Calculated properties

At the r2SCAN level, Al 2p core-level photoemission in chromium aluminum carbide MAX phase (reference: aluminium, in space group 225) shows a binding energy relative to the Fermi level of 72.24 eV, a chemical shift of the core level of -0.46 eV, an initial-state contribution to the core-level shift of -0.75 eV and a final-state contribution to the CLS of 0.29 eV.
According to HSE06 + SOC, positive charge carriers (holes) in C12H24MgO2 in P-1, triclinic (remark: The holes are so heavy that they may hop rather than move in bands, which the calculation assumes) has a (S²σ/τ)_max at T = 300 K of 1.4 ×10¹⁰ W/(m K² s), a (S²σ/τ)_max at T = 600 K of 0.79 ×10¹⁰ W/(m K² s) and a (S²σ/τ)_max at T = 900 K of 0.73 ×10¹⁰ W/(m K² s).
At the r2SCAN level, YIn3S6 in P21/m shows an rms displacement u_rms of Y along [100] at T = 298 K of 0.090 Å, a root-mean-square displacement of yttrium atoms along b at 298 K of 0.081 Å, a 298 K rms displacement ⟨u_c²⟩^(1/2) of yttrium atoms of 0.095 Å, an rms displacement u_rms of In along [100] at T = 298 K of 0.102 Å, a root-mean-square displacement of indium atoms along b at 298 K of 0.099 Å and a 298 K rms displacement ⟨u_c²⟩^(1/2) of indium atoms of 0.120 Å.
According to r2SCAN, Mg2SeS in P-4m2 (remark: without LO-TO splitting) has a highest phonon wavenumber at q = 0 (without LO–TO splitting) of 332 cm^-1.
At the HSE06 + SOC level, CB electrons in MoO2Br2 (molybdenum dibromide dioxide) in Cc, monoclinic shows a Seebeck coefficient α for a doping density of 1e+18/cm³ at 300 K of -574 uV/K, a Seebeck coefficient α for a doping density of 1e+19/cm³ at 300 K of -376 uV/K, a Seebeck coefficient α for a doping density of 1e+20/cm³ at 300 K of -179 uV/K and a Seebeck coefficient α for a doping density of 1e+21/cm³ at 300 K of -59 uV/K.
According to r2SCAN+U, PdCoF6 in R-3, rhombohedral has a highest lattice vibrational frequency of 624 cm^-1, a maximum ωLO(Γ) of 614 cm^-1, an average phonon frequency of 304 cm^-1, a Debye characteristic temperature from the first moment of the phonon spectrum of 583 K, a largest gap in the phonon spectrum of 120 cm^-1 and an energy of zero-point lattice vibrations of 56.5 meV atom⁻¹.
At the r2SCAN level, scheelite-type lanthanum arsenate shows a static relative permittivity of 14.5.
According to r2SCAN + SOC, PtS4F in P-1, triclinic has a largest principal value of the undoped σ/τ tensor at 900 K of 0.00013 ×10¹⁸ per Ω m s, an electrical conductivity divided by relaxation time (undoped, second-best conducting axis, 900 K) of 8.2e-05 ×10¹⁸ per Ω m s and an intrinsic conductivity per relaxation time σ/τ at 900 K along the least conductive axis of 4.2e-05 ×10¹⁸ per Ω m s.